First-principles data

1. orthorhombic MoO₃(100)/cubic RbI(110): r2SCAN+rVV10 with HSE06 band edges valence band discontinuity ΔE_v (positive if higher in the film) -2.67 eV, conduction band discontinuity ΔE_c (positive if higher in the film) -4.07 eV
2. tetragonal Ba₄As₂O(001)/orthorhombic Si₂CN₄(100): r2SCAN+rVV10 with HSE06 band edges valence band discontinuity ΔE_v (positive if higher in the film) 2.85 eV, conduction band discontinuity ΔE_c (positive if higher in the film) -1.79 eV
3. I4/mmm Ca4Bi2O(001) on P63mc ZnO(10-10): r2SCAN+rVV10 with HSE06 band edges valence band discontinuity ΔE_v (positive if higher in the film) 3.09 eV, conduction band discontinuity ΔE_c (positive if higher in the film) 1.50 eV
4. orthorhombic FeP₂(001)/perovskite LaRhO₃(110), fit 2: r2SCAN+rVV10 with HSE06 band edges valence band discontinuity ΔE_v (positive if higher in the film) 1.09 eV, conduction band discontinuity ΔE_c (positive if higher in the film) 0.554 eV